Computed values

Within LAK on r2SCAN geometries, an O atom (bonded to 3 In; to 4 In without the defect; 2.58 Å from the defect) at an O vacancy holding one H (charge -1; as H on metal; the missing O was bonded to 3 In and 1 Ga; nearest metals Zn at 1.4 Å, In at 1.8 Å, In at 2.3 Å, Ga at 3.0 Å and Ga at 3.5 Å) in InGaZnO4 (amorphous, low density, 5.53 g/cm³) (remark: such values missed their lab check; a learned potential made the glass; metals trap two of the electrons, and in HSE06 such forms are almost never as stable as charge +1; includes a lasting rearrangement of the glass) is found to have an electric quadrupole coupling constant C_Q of the O-17 nucleus of 4.71 MHz.